{"compound": "low-density amorphous InGaZnO4 (4.75 g/cm³)", "system": "Ga atom (bonded to 4 O; 3.44 Å from the defect) at interstitial H (charge +1; as a hydroxyl; nearest metals Zn at 2.5 Å, In at 2.6 Å, Ga at 2.6 Å, Zn at 2.6 Å and Zn at 2.8 Å)", "method": "DFT-r2SCAN", "remark": "such values missed their lab check; a learned potential made the glass; includes a lasting rearrangement of the glass", "gallium-71 quadrupolar coupling C_Q [MHz]": 20.1, "EFG asymmetry parameter η": 0.76}